amorphous ternary oxide containing indium and zinc in a mole ratio of 1 to 1, In atom (neighbours O at 2.09, 2.09, 2.11, 2.20 and 2.26 Å; nearest metal Zn at 3.21 Å; 4.7 Å from the defect) at an O vacancy holding one H (charge 0; as H on metal; the missing O was bonded to 3 In; nearest metals In at 2.0 Å, In at 2.3 Å, Zn at 2.8 Å, In at 2.8 Å and Zn at 3.2 Å) | LAK on r²SCAN geometries (remark: not checked against measurements; a learned potential made the glass; it may ionize in a larger cell; the isotropic part lacks core polarization; this form is never the stable one in HSE06) | isotropic ¹¹⁵In HFCC: 62.1 MHz | ¹¹⁵In hyperfine coupling tensor principal component (smallest in magnitude): 60.1 MHz | principal ¹¹⁵In hyperfine coupling constant of intermediate magnitude: 60.2 MHz | largest-magnitude principal value of the ¹¹⁵In hyperfine tensor: 65.9 MHz
amorphous multicomponent oxide with In, Ga and Zn cations in a mole ratio of 2:3:1, In atom (neighbours O at 2.07, 2.09 and 2.12 Å; nearest metal Ga at 3.09 Å; 2.63 Å from the defect) with the most spin in its sphere at an O vacancy holding one H (charge 0; as H on metal; the missing O was bonded to 1 In and 2 Ga; nearest metals Ga at 1.8 Å, Ga at 2.0 Å, In at 2.5 Å, In at 2.6 Å and Ga at 3.5 Å) | r²SCAN (remark: not checked against measurements; a learned potential made the glass; it may ionize in a larger cell; this method's Ga and In couplings were 30 to 70% too small in two measured radicals; the isotropic part lacks core polarization; this form is never the stable one in HSE06) | isotropic ¹¹⁵In HFCC: 4943 MHz | ¹¹⁵In hyperfine coupling tensor principal component (smallest in magnitude): 4893 MHz | principal ¹¹⁵In hyperfine coupling constant of intermediate magnitude: 4894 MHz | largest-magnitude principal value of the ¹¹⁵In hyperfine tensor: 5044 MHz
amorphous ternary oxide containing indium and zinc in a mole ratio of 2 to 1, In atom (neighbours O at 2.01, 2.07, 2.11 and 2.44 Å; H at 1.82 Å; nearest metal Zn at 2.97 Å; 1.82 Å from the defect) at an O vacancy holding one H (charge 0; as H on metal; the missing O was bonded to 3 In; nearest metals In at 2.1 Å, In at 2.2 Å, In at 2.8 Å, In at 2.9 Å and In at 3.5 Å) | r²SCAN (remark: not checked against measurements; a learned potential made the glass; the structure isn't a minimum in HSE06; this method's Ga and In couplings were 30 to 70% too small in two measured radicals; the isotropic part lacks core polarization; this form is never the stable one in HSE06) | isotropic ¹¹⁵In HFCC: 64.8 MHz | ¹¹⁵In hyperfine coupling tensor principal component (smallest in magnitude): 60.3 MHz | principal ¹¹⁵In hyperfine coupling constant of intermediate magnitude: 60.8 MHz | largest-magnitude principal value of the ¹¹⁵In hyperfine tensor: 73.3 MHz
amorphous multicomponent oxide with In, Ga and Zn cations in a mole ratio of 4:2:3, In atom (neighbours O at 2.06, 2.07, 2.11, 2.11 and 2.45 Å; nearest metal Zn at 3.19 Å; 5.25 Å from the defect) at an O vacancy holding one H (charge 0; as H on metal; the missing O was bonded to 3 In and 1 Zn; nearest metals In at 1.9 Å, In at 2.4 Å, Zn at 2.5 Å, In at 2.6 Å and Zn at 3.6 Å) | r²SCAN (remark: not checked against measurements; a learned potential made the glass; it may ionize in a larger cell; this method's Ga and In couplings were 30 to 70% too small in two measured radicals; the isotropic part lacks core polarization; this form is never the stable one in HSE06) | isotropic ¹¹⁵In HFCC: 195 MHz | ¹¹⁵In hyperfine coupling tensor principal component (smallest in magnitude): 192 MHz | principal ¹¹⁵In hyperfine coupling constant of intermediate magnitude: 192 MHz | largest-magnitude principal value of the ¹¹⁵In hyperfine tensor: 201 MHz
a-InGaZnO4 at a low density of 5.24 g/cm³, In atom (neighbours O at 2.05, 2.06, 2.17 and 2.24 Å; nearest metal Zn at 3.00 Å; 4.99 Å from the defect) at an O vacancy with one H 3.9 Å away (charge 0; as H on metal; the missing O was bonded to 1 In, 2 Ga and 1 Zn; the metals nearest to the vacant site are In at 2.0 Å, Zn at 2.3 Å, Zn at 2.4 Å, In at 2.6 Å and Zn at 3.5 Å) | r²SCAN (remark: not checked against measurements; a learned potential made the glass; it may ionize in a larger cell; this method's Ga and In couplings were 30 to 70% too small in two measured radicals; the isotropic part lacks core polarization; this form is never the stable one in HSE06) | isotropic ¹¹⁵In HFCC: 266 MHz | ¹¹⁵In hyperfine coupling tensor principal component (smallest in magnitude): 264 MHz | principal ¹¹⁵In hyperfine coupling constant of intermediate magnitude: 264 MHz | largest-magnitude principal value of the ¹¹⁵In hyperfine tensor: 269 MHz
amorphous In-Ga oxide (In:Ga = 3:1), In atom (neighbours O at 2.07, 2.10, 2.13, 2.22 and 2.23 Å; nearest metal Ga at 2.89 Å; 2.35 Å from the defect) at an O vacancy (charge +1; the missing O was bonded to 2 In and 1 Ga; nearest metals Ga at 1.7 Å, In at 2.3 Å, In at 2.4 Å, In at 3.1 Å and Ga at 3.5 Å) | r²SCAN (remark: not checked against measurements; a learned potential made the glass; this method's Ga and In couplings were 30 to 70% too small in two measured radicals; the isotropic part lacks core polarization; this form is never the stable one in HSE06) | isotropic ¹¹⁵In HFCC: 111 MHz | ¹¹⁵In hyperfine coupling tensor principal component (smallest in magnitude): 98.0 MHz | principal ¹¹⁵In hyperfine coupling constant of intermediate magnitude: 100 MHz | largest-magnitude principal value of the ¹¹⁵In hyperfine tensor: 135 MHz
amorphous multicomponent oxide with In, Ga and Zn cations in a mole ratio of 4:1:1, In atom (neighbours O at 2.04, 2.06, 2.11, 2.22 and 2.23 Å; nearest metal Ga at 3.09 Å; 3.73 Å from the defect) at an O vacancy with one H 2.9 Å away (charge 0; as H on metal; the missing O was bonded to 3 In and 1 Zn; the metals nearest to the vacant site are In at 2.1 Å, In at 2.2 Å, Zn at 2.3 Å, In at 2.3 Å and In at 3.6 Å) | HSE06 on r²SCAN geometries (remark: not checked against measurements; a learned potential made the glass; it may ionize in a larger cell; this method's Ga and In couplings were 30 to 70% too small in two measured radicals; the isotropic part lacks core polarization; this form is never the stable one in HSE06) | isotropic ¹¹⁵In HFCC: 244 MHz | ¹¹⁵In hyperfine coupling tensor principal component (smallest in magnitude): 238 MHz | principal ¹¹⁵In hyperfine coupling constant of intermediate magnitude: 238 MHz | largest-magnitude principal value of the ¹¹⁵In hyperfine tensor: 256 MHz
amorphous In-Ga oxide (In:Ga = 1:1), In atom (neighbours O at 2.05, 2.06 and 2.08 Å; nearest metal In at 3.19 Å; 1.56 Å from the defect) with the most spin in its sphere at an O vacancy with one H 3.4 Å away (charge 0; as H on metal; the missing O was bonded to 3 In and 1 Ga; the metals nearest to the vacant site are In at 1.6 Å, Ga at 2.2 Å, In at 2.3 Å, In at 3.3 Å and Ga at 3.6 Å) | HSE06 on r²SCAN geometries (remark: not checked against measurements; a learned potential made the glass; this method's Ga and In couplings were 30 to 70% too small in two measured radicals; the isotropic part lacks core polarization; this form is never the stable one in HSE06) | isotropic ¹¹⁵In HFCC: 3401 MHz | ¹¹⁵In hyperfine coupling tensor principal component (smallest in magnitude): 3296 MHz | principal ¹¹⁵In hyperfine coupling constant of intermediate magnitude: 3297 MHz | largest-magnitude principal value of the ¹¹⁵In hyperfine tensor: 3611 MHz
amorphous In2O3, In atom (neighbours O at 2.01, 2.10, 2.12 and 2.65 Å; nearest metal In at 3.09 Å; 2.46 Å from the defect) with the most spin in its sphere at an O vacancy holding one H (charge 0; as H on metal; the missing O was bonded to 4 In; nearest metals In at 2.4 Å, In at 2.5 Å, In at 2.5 Å, In at 2.5 Å and In at 2.6 Å) | LAK on r²SCAN geometries (remark: not checked against measurements; a learned potential made the glass; it may ionize in a larger cell; the isotropic part lacks core polarization; this form is never the stable one in HSE06) | isotropic ¹¹⁵In HFCC: 3417 MHz | ¹¹⁵In hyperfine coupling tensor principal component (smallest in magnitude): 3329 MHz | principal ¹¹⁵In hyperfine coupling constant of intermediate magnitude: 3332 MHz | largest-magnitude principal value of the ¹¹⁵In hyperfine tensor: 3591 MHz
amorphous multicomponent oxide with In, Ga and Zn cations in a mole ratio of 1:3:2, In atom (neighbours O at 2.10, 2.12, 2.15 and 2.21 Å; H at 1.80 Å; nearest metal Zn at 3.03 Å; 1.8 Å from the defect) at an O vacancy with one H 2.4 Å away (charge 0; as H on metal; the missing O was bonded to 2 In, 1 Ga and 1 Zn; the metals nearest to the vacant site are In at 2.0 Å, In at 2.1 Å, Ga at 2.2 Å, Zn at 2.5 Å and Zn at 3.6 Å) | LAK on r²SCAN geometries (remark: not checked against measurements; a learned potential made the glass; the isotropic part lacks core polarization; this form is never the stable one in HSE06) | isotropic ¹¹⁵In HFCC: 88.0 MHz | ¹¹⁵In hyperfine coupling tensor principal component (smallest in magnitude): 80.0 MHz | principal ¹¹⁵In hyperfine coupling constant of intermediate magnitude: 80.0 MHz | largest-magnitude principal value of the ¹¹⁵In hyperfine tensor: 102 MHz
amorphous ternary oxide containing indium and gallium in a mole ratio of 1 to 2, In atom (neighbours O at 2.06, 2.10, 2.14, 2.18 and 2.28 Å; nearest metal Ga at 3.06 Å; 3.8 Å from the defect) at an O vacancy holding one H (charge 0; as H on metal; the missing O was bonded to 4 In; nearest metals In at 2.0 Å, In at 2.3 Å, In at 2.4 Å, Ga at 3.4 Å and Ga at 3.6 Å) | LAK on r²SCAN geometries (remark: not checked against measurements; a learned potential made the glass; it may ionize in a larger cell; the isotropic part lacks core polarization; this form is never the stable one in HSE06) | isotropic ¹¹⁵In HFCC: 322 MHz | ¹¹⁵In hyperfine coupling tensor principal component (smallest in magnitude): 321 MHz | principal ¹¹⁵In hyperfine coupling constant of intermediate magnitude: 321 MHz | largest-magnitude principal value of the ¹¹⁵In hyperfine tensor: 324 MHz
amorphous multicomponent oxide with In, Ga and Zn cations in a mole ratio of 2:1:1, In atom (neighbours O at 2.05, 2.12, 2.12 and 2.14 Å; nearest metal Ga at 2.97 Å; 1.92 Å from the defect) at an O vacancy with one H 3.2 Å away (charge 0; as H on metal; the missing O was bonded to 2 Ga and 1 Zn; the metals nearest to the vacant site are Ga at 1.8 Å, In at 1.9 Å, Zn at 1.9 Å, Ga at 3.2 Å and Ga at 3.3 Å) | LAK on r²SCAN geometries (remark: not checked against measurements; a learned potential made the glass; the isotropic part lacks core polarization; this form is never the stable one in HSE06) | isotropic ¹¹⁵In HFCC: 674 MHz | ¹¹⁵In hyperfine coupling tensor principal component (smallest in magnitude): 626 MHz | principal ¹¹⁵In hyperfine coupling constant of intermediate magnitude: 632 MHz | largest-magnitude principal value of the ¹¹⁵In hyperfine tensor: 765 MHz
amorphous In-Zn oxide (In:Zn = 5:1), In atom (neighbours O at 2.15, 2.21, 2.21, 2.25, 2.28 and 2.32 Å; nearest metal Zn at 3.23 Å; 6.36 Å from the defect) at an O vacancy holding one H (charge 0; as H on metal; the missing O was bonded to 4 In; nearest metals In at 1.8 Å, In at 2.4 Å, In at 2.7 Å, In at 2.7 Å and Zn at 3.4 Å) | HSE06 on r²SCAN geometries (remark: not checked against measurements; a learned potential made the glass; it may ionize in a larger cell; this method's Ga and In couplings were 30 to 70% too small in two measured radicals; the isotropic part lacks core polarization; this form is never the stable one in HSE06) | isotropic ¹¹⁵In HFCC: 54.6 MHz | ¹¹⁵In hyperfine coupling tensor principal component (smallest in magnitude): 53.2 MHz | principal ¹¹⁵In hyperfine coupling constant of intermediate magnitude: 53.2 MHz | largest-magnitude principal value of the ¹¹⁵In hyperfine tensor: 57.4 MHz
amorphous In-Ga oxide (In:Ga = 1:5), In atom (neighbours O at 2.07, 2.12, 2.13, 2.15 and 2.19 Å; nearest metal Ga at 3.05 Å; 4.55 Å from the defect) at an O vacancy (charge +1; the missing O was bonded to 3 Ga; nearest metals Ga at 1.9 Å, Ga at 2.0 Å, Ga at 2.4 Å, Ga at 2.9 Å and In at 3.7 Å) | HSE06 on r²SCAN geometries (remark: not checked against measurements; a learned potential made the glass; this method's Ga and In couplings were 30 to 70% too small in two measured radicals; the isotropic part lacks core polarization; this form is never the stable one in HSE06) | isotropic ¹¹⁵In HFCC: 48.0 MHz | ¹¹⁵In hyperfine coupling tensor principal component (smallest in magnitude): 46.3 MHz | principal ¹¹⁵In hyperfine coupling constant of intermediate magnitude: 46.4 MHz | largest-magnitude principal value of the ¹¹⁵In hyperfine tensor: 51.3 MHz
amorphous multicomponent oxide with In, Ga and Zn cations in a mole ratio of 1:2:1, In atom (neighbours O at 2.08, 2.10, 2.15, 2.20, 2.36 and 2.54 Å; nearest metal Ga at 3.06 Å; 4.1 Å from the defect) at an O vacancy holding one H (charge 0; as H on metal; the missing O was bonded to 1 In, 1 Ga and 1 Zn; nearest metals Zn at 1.7 Å, Ga at 2.0 Å, In at 2.6 Å, Ga at 3.1 Å and Ga at 3.3 Å) | LAK on r²SCAN geometries (remark: not checked against measurements; a learned potential made the glass; it may ionize in a larger cell; the isotropic part lacks core polarization; this form is never the stable one in HSE06) | isotropic ¹¹⁵In HFCC: 64.8 MHz | ¹¹⁵In hyperfine coupling tensor principal component (smallest in magnitude): 64.3 MHz | principal ¹¹⁵In hyperfine coupling constant of intermediate magnitude: 64.4 MHz | largest-magnitude principal value of the ¹¹⁵In hyperfine tensor: 65.8 MHz